Compound & Space group & System & Theory & Volume [Å³ per atom] \\
\hline
CuSSb & Pnma & - & DFT-HSE06 & 23 \\
AuBa6Ir & C2/m & - & DFT-r2SCAN & 52 \\
IrNiSi & Pnma & - & DFT-r2SCAN & 12 \\
Cr3Li2O8Ti & C2/m & - & DFT-HSE06 & 10 \\
ordered Mg0.5625Cd0.4375O & P-1 & no spin & r2SCANh & 11 \\
CNTi2 & P4/mmm & - & DFT-PBEsol & 10 \\
Zr3Al2N & P4132 & - & DFT-r2SCAN & 17 \\
Ag16B8In7S32Sb & I-4 & - & DFT-HSE06 & 20 \\